## trigonal Sn2Pb4S3Te3 in P3m1, no. 156
r2SCAN results
lattice parameter along the a axis: 4.390 Å
cell length c: 21.42 Å

## orthorhombic Ga3Fe13 in Amm2, no. 38
r2SCAN results
lattice parameter along the a axis: 8.190 Å
b-axis lattice constant: 5.689 Å
cell length c: 8.298 Å
density: 8.032 g cm⁻³
mean nearest-neighbour (NN) spacing: 2.472 Å
average distance from Ga to its 14 nearest neighbors: 2.685 Å

## orthorhombic ordered Ga0.25Al0.75Sb in Pmm2, no. 25
r2SCAN results
lattice parameter along the a axis: 4.364 Å
b-axis lattice constant: 8.729 Å
cell length c: 6.156 Å

## tetragonal InSb2O4Br in P4/mmm, no. 123, Se incorporated on the Br sublattice (Se_Br), site fraction 1/4
r2SCAN results
lattice parameter along the a axis: 3.731 Å
cell length c: 8.916 Å
average nearest-neighbor distance at the 20-coordinate dopant site: 3.531 Å
relative variation of the volume per atom: -2.043 %

## orthorhombic WTiO5 in Pmm2, no. 25
r2SCAN results
lattice parameter along the a axis: 3.800 Å
b-axis lattice constant: 12.62 Å
cell length c: 3.827 Å

## chalcopyrite ZnGeAs2 in I-42d, Bi substituting for As, 1 in 16
r2SCAN results
lattice parameter along the a axis: 5.721 Å
cell length c: 11.26 Å
average nearest-neighbor distance at the 4-coordinate dopant site: 2.654 Å
relative variation of the volume per atom: 2.194 %

## rhombohedral PtSn3S8 in R-3m, no. 166
HSE06+D3 results
lattice parameter along the a axis: 7.222 Å
cell length c: 18.13 Å
density: 4.914 g cm⁻³
mean nearest-neighbour (NN) spacing: 2.454 Å
avg. interlayer spacing: 6.043 Å

## monoclinic HgCu2GeS2Se2 in C2, no. 5, Cl incorporated on the Se sublattice (Cl_Se), site fraction 1/8
r2SCAN results
lattice parameter along the a axis: 12.15 Å
b-axis lattice constant: 5.640 Å
cell length c: 5.633 Å
average nearest-neighbor distance at the 4-coordinate dopant site: 2.642 Å
relative variation of the volume per atom: 0.799 %

## rhombohedral Pd2PtGe4 in R-3m, no. 166, Au incorporated on the Pt sublattice (Au_Pt), site fraction 1/4
r2SCAN results
lattice parameter along the a axis: 3.968 Å
cell length c: 27.21 Å
average nearest-neighbor distance at the 8-coordinate dopant site: 2.693 Å
relative variation of the volume per atom: 0.968 %

## orthorhombic MnZn2PN4 in Fmm2, no. 42, Al incorporated on the Zn sublattice (Al_Zn), site fraction 1/8
r2SCAN results
lattice parameter along the a axis: 6.360 Å
b-axis lattice constant: 6.358 Å
cell length c: 8.453 Å
average nearest-neighbor distance at the 4-coordinate dopant site: 1.892 Å
relative variation of the volume per atom: 0.046 %

## NiPt in C2/m
PBEsol results
lattice parameter along the a axis: 8.780 Å
b-axis lattice constant: 2.686 Å
cell length c: 4.464 Å
density: 16.37 g cm⁻³
mean nearest-neighbour (NN) spacing: 2.560 Å
average distance from Ni to its 12 nearest neighbors: 2.622 Å

## tetragonal AuBa2O4 in I4/mmm, no. 139
r2SCAN results
lattice parameter along the a axis: 4.199 Å
cell length c: 13.02 Å
density: 7.753 g cm⁻³
mean nearest-neighbour (NN) spacing: 2.220 Å
min. internuclear distance: 2.043 Å

## tetragonal Zn3Au4Ni in P4/mmm, no. 123
r2SCAN results
lattice parameter along the a axis: 3.148 Å
cell length c: 12.22 Å

## orthorhombic GaCu2AuTe4 in Amm2, no. 38
r2SCAN results
lattice parameter along the a axis: 4.253 Å
b-axis lattice constant: 8.566 Å
cell length c: 11.98 Å
density: 6.881 g cm⁻³
mean nearest-neighbour (NN) spacing: 2.562 Å
average distance from Au to its 4 nearest neighbors: 2.686 Å

## monoclinic Ag3Pt2 in P2/m, no. 10
r2SCAN results
lattice parameter along the a axis: 6.966 Å
b-axis lattice constant: 2.803 Å
cell length c: 8.684 Å

## MnAg3Se4 in I-42m, Fe substituting for Mn, 1 in 4
r2SCAN results
lattice parameter along the a axis: 5.915 Å
cell length c: 11.47 Å
average nearest-neighbor distance at the 4-coordinate dopant site: 2.327 Å
relative variation of the volume per atom: -0.335 %